Calculated properties

compound  system  functional  remark  lower end of the Co–Co bond-length range [Å]  upper end of the Co–Co bond-length range [Å]  substrate–adsorbate bond distance d(Co–Mo) [Å]
bare Co(0001)  surface Co atom (bonded to 9 Co, and to Mo of the adsorbate; level with the adsorbate-free surface's top heavy atom) beside reacted MoO2Cl2 (split into ClMoO2 (on Co) and Cl (on Co)), coverage 1.19 per nm²  r2SCAN+rVV10  other products may be lower  2.38  2.59  2.32